Computed values

* BiSeO (I4/mmm): PBEsol G_H 19.40 GPa, isotropic Young's modulus in the Voigt–Reuss–Hill (VRH) scheme 53.75 GPa, C11 132.4 GPa, C12 78.79 GPa, C13 43.71 GPa
* HfMoGaC (P-3m1): PBEsol lowest ω_opt(Γ) (< 0 if imaginary) 70.80 1/cm, basal-plane resistivity due to electron-phonon scattering at 300 K 24.03 μΩ cm, phonon contribution to the c-axis resistivity at 300 K 103.4 μΩ cm, EPC constant λ 0.406, 300 K electron mean free path 7.242 nm
* Fe6SnPb5 (Imm2): r²SCAN net spin moment 1.32 μB per atom
* CdI2-type GeI2 (P-3m1): r2SCAN+rVV10 lattice parameter along the a axis 4.224 Å, length of lattice vector c 6.893 Å, volumetric mass density 5.091 g/cm³, mean distance to the closest neighbouring atom 3.000 Å, d_min(Ge–first shell) 3.000 Å, maximum distance from Ge to its first-shell neighbors 3.000 Å [measured: a = 4.249, c = 6.833 Å (hexagonal, single crystal)]
* NS2 (Im-3): r2SCAN+D3(BJ) (remark: without LO-TO splitting) highest optical phonon frequency at Γ 1273 1/cm
* ordered AgGaTe₀.₅S₁.₅ (C2, no. 5): HSE06 mean bond length at the S site for 4-fold coordination 2.452 Å, mean bond length at the Te site for 4-fold coordination 2.686 Å
* beta1-Cu3Al (Fm-3m): r2SCAN+D3(BJ) average DOS within approximately ±0.2 eV of the Fermi level 0.252 states/eV per atom, average Fermi velocity 12.29 10⁵ m/s
* intermetallic Y₂Ga (I4/mmm, no. 139): PBEsol K_0 58 GPa
* EuVNiAs₂ (europium vanadium nickel arsenide) (I4̄m2, no. 119): PBEsol formation enthalpy -0.77 eV/atom
* lanthanum aluminum germanide (LaAlGe) (P6̄m2, no. 187): MACE-MPA-0 (machine-learned potential) lowest ω_opt(Γ) (< 0 if imaginary) -43.71 1/cm
* ordered Ba₀.₅Sr₀.₅PtGe₃ (Amm2, no. 38): HSE06 v_t (polycrystal) 2.310 km s⁻¹, Debye temperature Θ_D from the average sound velocity 277.8 K
* Mo₃Te₂SSe₃ (Cm, no. 8): r2SCAN+rVV10 mean bond length at the S site for 3-fold coordination 2.405 Å, mean bond length at the Te site for 3-fold coordination 2.720 Å